Calculated properties

With DFT (PBE), we obtain for HfPdSi (Pnma) (at 10 GPa) a longest Pd–neighbour distance in the first coordination sphere of 3.073 Å and a dilatation ΔV/V of -5.158 %.
With PET-OMAD-S (machine-learned potential), we obtain for KPbCl3 (Pm-3m) a lowest zone-center optical phonon frequency (negative if imaginary) of -72.62 1/cm.